Simulation summary

LAK on r²SCAN geometries gives a Zn atom (bonded to 4 O; 3.95 Å from the defect) at an O vacancy holding two H (charge 0; as two H on metals; the missing O was bonded to 1 In, 1 Ga and 1 Zn; nearest metals Ga at 1.9 Å, Zn at 2.3 Å, In at 2.5 Å, Ga at 2.8 Å and Ga at 3.1 Å) in amorphous InGaZnO4 (remark: such values missed their lab check; a learned potential made the glass; includes a lasting rearrangement of the glass) a ⁶⁷Zn quadrupole coupling C_Q (eQV_zz/h) of 27.6 MHz.